Calculated properties

Q: What does HSE give for Sc on Hf's site next to Y on Zr's site in HfZrO4 [Pc] (polar orthorhombic phase, Hf and Zr in alternate (001) planes, charge -1, spin 1/2, about C1 symmetry, nucleus: Sc with 7 O at 2.11 to 2.33 Å, part of the defect, 2.12 Å from the atom with the most spin) (remark: transition-metal guests' couplings missed their lab check; this charge is never the stable one)?
A: The ⁴⁵Sc HFC principal component Aii (smallest by absolute value) is -14.8 MHz, the principal ⁴⁵Sc hyperfine coupling constant (second largest in magnitude) is -15.3 MHz, the eigenvalue of the hyperfine matrix A(⁴⁵Sc) with the largest absolute value is -15.7 MHz and the core-polarization contribution to the ⁴⁵Sc isotropic hyperfine coupling constant is 1.52 MHz.